Computed values

orthorhombic Na$_2$MgSe$_2$ (space group No. 72), under uniaxial strain of -2.4% in the [001] direction by DFT-PBEsol -> CBM effective mass 0.21 m₀
hexagonal GeSiC$_2$ (space group No. 187) by PBEsol+D3(BJ)-ATM -> CBM effective mass 0.35 m₀
rhombohedral Ge$_3$SiO$_8$ (space group No. 148), under uniaxial strain of +1.6% in the [1$\bar{1}$00] direction, other dimensions fixed by PBE+D3(BJ) -> CBM effective mass 0.19 m₀
monoclinic InAl$_2$N$_3$ (space group No. 8), +1.6% equibiaxial strain in (100), other strain components zero by DFT-PBE -> CBM effective mass 0.20 m₀
orthorhombic Sr$_2$ZrSnO$_6$ (space group No. 25) by DFT-PBE -> CBM effective mass 0.31 m₀
trigonal GeSi$_3$ (space group No. 156) by DFT-PBE -> CBM effective mass 0.28 m₀
rhombohedral InAlO$_3$ (space group No. 161), +3% isotropic strain within the (0001) plane by PBE+D3 -> CBM effective mass 0.24 m₀
Y2O3 (space group P21/m) by DFT-PBE -> CBM effective mass 0.99 m₀
tetragonal SrPbTi$_2$O$_6$ (space group No. 123) by DFT (LDA) (remark: doubtful) -> CBM effective mass 0.60 m₀
tetragonal LuVS$_4$ (space group No. 141) by RPBE -> CBM effective mass 0.57 m₀
HfTiO4 (space group Pmn21), at 2 GPa by vdW-DF-C09 (remark: doubtful) -> CBM effective mass 1.53 m₀
orthorhombic KLaSn$_2$O$_6$ (space group No. 38), +2% isotropic strain within the (010) plane by DFT-PBE -> CBM effective mass 0.18 m₀
monoclinic HfSi$_2$O$_6$ (space group No. 5) by DFT-PBE -> CBM effective mass 0.56 m₀
trigonal Ga$_2$SeS (space group No. 156), under uniaxial strain of +3% in the [1$\bar{1}$00] direction by PBE+D3(BJ) -> CBM effective mass 0.15 m₀
rhombohedral SbBN$_2$ (space group No. 146), cell parameters taken from AlBN$_2$ by PBE+D3(BJ) -> CBM effective mass 0.72 m₀
CsPbI3 (space group P4/mbm) by DFT-PBE -> CBM effective mass 0.20 m₀
cubic NaBaZrTaO$_6$ (space group No. 216) by DFT (LDA) -> CBM effective mass 0.44 m₀
orthorhombic HfTi$_3$O$_8$ (space group No. 65), +1.5% isotropic strain within the (100) plane by optB88-vdW (remark: doubtful) -> CBM effective mass 1.10 m₀
monoclinic HfSnGeSi$_3$N$_8$ (space group No. 6), under 3 GPa by DFT-PBE -> CBM effective mass 0.40 m₀
trigonal GeSc$_4$Te$_7$ (space group No. 164) by rev-vdW-DF2 -> CBM effective mass 0.63 m₀
Ruddlesden-Popper Sr$_2$ZrO$_4$, under 4 GPa by rVV10 (remark: doubtful) -> CBM effective mass 0.52 m₀
trigonal AuLiBrI (space group No. 156) by PBE+D3 -> CBM effective mass 0.24 m₀
ZrNCl (space group R-3m), -4.5% biaxial strain in the (0001) plane by rev-vdW-DF2 -> CBM effective mass 0.74 m₀
tetragonal WSe$_3$ (space group No. 130) by DFT-r2SCAN -> CBM effective mass 0.72 m₀
monoclinic TiSiN$_2$O (space group No. 9) by vdW-DF-C09 (remark: doubtful) -> CBM effective mass 3.55 m₀
orthorhombic HfGeSi$_2$O$_8$ (space group No. 71), cell parameters taken from HfSnSi$_2$O$_8$ by DFT-r2SCAN -> CBM effective mass 0.34 m₀
rhombohedral Y$_2$Sc$_2$GaN$_5$ (space group No. 160) by DFT-PBE -> CBM effective mass 0.28 m₀
RbNaLi2O2 (space group Pmn21), +2.4% uniaxial strain along [001], other dimensions held by PBE+D4 -> CBM effective mass 0.46 m₀
monoclinic Hg$_2$ZnTe$_3$ (space group No. 5) by DFT (LDA) -> CBM effective mass 0.22 m₀
orthorhombic Pb$_2$ScVO$_6$ (space group No. 38), cell parameters taken from Pb$_2$ScNbO$_6$ by RPBE -> CBM effective mass 1.77 m₀
monoclinic Li$_2$TiO$_3$, +2% isotropic strain within the (100) plane by DFT-PBEsol (remark: doubtful) -> CBM effective mass 1.73 m₀
Ti2Si3C5 (space group P3m1) by DFT-r2SCAN (remark: doubtful) -> CBM effective mass 1.45 m₀